Calculated properties

A sheet of HfNI (+2% biaxial strain in its plane) was studied in DFT (PBE), where its elastic strain energy equals 10.49 meV atom⁻¹ and its mean in-plane stress (σ_xx + σ_yy)/2 (negative in compression) equals 4.008 N/m.

LiPbTiH6 (space group F-43m) (+2% (001) biaxial strain, out-of-plane dimension fixed) was studied in PET-OMat-S (machine-learned potential), where its elastic strain energy equals 2.488 meV atom⁻¹ and its direction-averaged in-plane stress σ_ip (positive for tension) equals 1.633 GPa.